Calculated properties

When tetragonal Ca3Ti2O7 (No. 139) is calculated with r2SCAN+D3(BJ)-ATM, the volume is 12 Å³ per atom. When rhombohedral NaBe4As3 (No. 166) is calculated with PBEsol, the elastic constant C13 is 19.26 GPa, the elastic constant C33 is 99.42 GPa, the elastic constant C44 is 27.94 GPa, the Poisson's ratio (Hill average) is 0.222, the longitudinal speed of sound in a polycrystal is 5.591 km/s and the transverse speed of sound in a polycrystal is 3.343 km/s.